Computed values

Within r2SCAN, RuPrBa2O6 (space group C2/m, monoclinic) is found to have a mean Bader charge on barium atoms of 1.58 e, a mean Bader charge on praseodymium atoms of 2.15 e, a mean Bader charge on ruthenium atoms of 2.16 e and a mean Bader charge on oxygen atoms of -1.24 e. Cr5ZrP3 (space group P2_1/m, monoclinic) was studied in r2SCAN, where its mean Bader charge on zirconium atoms equals 1.62 e, its mean Bader charge on chromium atoms equals 0.63 e and its mean Bader charge on phosphorus atoms equals -1.59 e.